DFT results

[Boltzmann equation in r²SCAN+U] copper magnesium vanadium oxide (CuMgV2O7) (No. 13): average frequency-normalised phonon broadening at room temperature at the r2SCAN+U level = 9.4 %
[Boltzmann equation in r²SCAN+U] Cu5O2(PO4)2 (P-1), temperature: 300: average frequency-normalised phonon broadening at room temperature at the r2SCAN+U level = 6.0 %, off-diagonal share of the phonon thermal conductivity at room temperature in an r2SCAN+U BTE calculation = 33.72 %
[Boltzmann equation in r²SCAN+U] scandium vanadium oxide (ScVO3) (No. 73), temperature: 300: average frequency-normalised phonon broadening at room temperature at the r2SCAN+U level = 1.0 %, relative coherence contribution to the lattice thermal conductivity at room temperature (r2SCAN+U) = 5.53 %
[Boltzmann equation in r²SCAN+U] zinc nickel oxide (ZnNi9O10) (No. 2): average frequency-normalised phonon broadening at room temperature at the r2SCAN+U level = 1.7 %
[Boltzmann equation in r²SCAN+U] yttrium manganese iron oxide (Y2MnFeO6) (No. 14), temperature: 300: average frequency-normalised phonon broadening at room temperature at the r2SCAN+U level = 2.2 %, off-diagonal share of the phonon thermal conductivity at room temperature in an r2SCAN+U BTE calculation = 10.13 %
[Boltzmann equation in r²SCAN+U] Ti2VO4 (C2/m), temperature: 300: average frequency-normalised phonon broadening at room temperature at the r2SCAN+U level = 0.9 %, off-diagonal share of the phonon thermal conductivity at room temperature in an r2SCAN+U BTE calculation = 1.21 %
[Boltzmann equation in r²SCAN+U] copper nickel oxide (Cu2NiO3) (No. 59): average frequency-normalised phonon broadening at room temperature at the r2SCAN+U level = 1.6 %
[Boltzmann equation in r²SCAN+U] titanium vanadium oxide (TiV2O4) (No. 65), temperature: 300: average frequency-normalised phonon broadening at room temperature at the r2SCAN+U level = 3.7 %, off-diagonal share of the phonon thermal conductivity at room temperature in an r2SCAN+U BTE calculation = 2.66 %
[Boltzmann equation in r²SCAN+U] wolframite-type manganese(II) molybdate (No. 13): average frequency-normalised phonon broadening at room temperature at the r2SCAN+U level = 2.4 %
[Boltzmann equation in r²SCAN+U] strontium copper oxide (SrCu3O4) (No. 223): average frequency-normalised phonon broadening at room temperature at the r2SCAN+U level = 1.7 %
[Boltzmann equation in r²SCAN+U] lithium uranium oxide (Li3UO4) (No. 139): average frequency-normalised phonon broadening at room temperature at the r2SCAN+U level = 29.1 %
[Boltzmann equation in r²SCAN+U] LaMnSbO6 (No. 149): average frequency-normalised phonon broadening at room temperature at the r2SCAN+U level = 1.0 %
[Boltzmann equation in r²SCAN+U] magnesiochromite (magnesium chromite): average frequency-normalised phonon broadening at room temperature at the r2SCAN+U level = 0.4 %